| Formula | Space group | Theory | Result |
|---|---|---|---|
| tetragonal PtRhSc2 | P4/mmm | r²SCAN | maximum ρλ over the transport axes 11.9 ×10⁻¹⁶ Ω m² |
| hexagonal MgSc4C2Sb | P-6m2 | r²SCAN | maximum ρλ over the transport axes 304 ×10⁻¹⁶ Ω m² |
| hexagonal SnAgTm | P6_3mc | r²SCAN | maximum ρλ over the transport axes 125 ×10⁻¹⁶ Ω m² |
| orthorhombic In5Pd3Sr2 | Cmc2_1 | r²SCAN | maximum ρλ over the transport axes 42.7 ×10⁻¹⁶ Ω m² |
| tetragonal IrFeRbAs2 | I-4m2 | r²SCAN | maximum ρλ over the transport axes 135 ×10⁻¹⁶ Ω m² |
| rhombohedral AlGa2Pd4La | R-3m | r²SCAN | maximum ρλ over the transport axes 23.9 ×10⁻¹⁶ Ω m² |
| Pd6Al | R-3m | r²SCAN | maximum ρλ over the transport axes 12.7 ×10⁻¹⁶ Ω m² |
| orthorhombic Ir2TiZr2 | Immm | r²SCAN | maximum ρλ over the transport axes 12.6 ×10⁻¹⁶ Ω m² |
| monoclinic FeAg2TeO6 | P2_1/c | r²SCAN+U | maximum ρλ over the transport axes 390 ×10⁻¹⁶ Ω m²; charge-current spin polarization Pj -100 % |
| monoclinic Al2Ag4Mg3 | C2/m | r²SCAN | maximum ρλ over the transport axes 15.2 ×10⁻¹⁶ Ω m² |
| hexagonal Ni3Co | P6_3/mmc | r²SCAN | maximum ρλ over the transport axes 7.41 ×10⁻¹⁶ Ω m²; charge-current spin polarization Pj 66 % |
| ScZrZn | I4mm | r²SCAN | maximum ρλ over the transport axes 29.3 ×10⁻¹⁶ Ω m² |